{"compound": "YZrF7", "space_group": "#4", "method": "r2SCAN meta-GGA", "calculated direct band gap [eV]": 6.88}
{"compound": "Zr6PtSb2(10-10) surface", "space_group": "#189", "method": "r2SCAN meta-GGA", "specific surface energy [J/m²]": 1.65}